Calculations on Mg5TaPt6 (space group Cmmm) with r2SCAN yield a mean Bader basin volume (Mg) of 5.2 Å³, a mean Bader basin volume (Ta) of 12.5 Å³ and a mean Bader basin volume (Pt) of 25.4 Å³.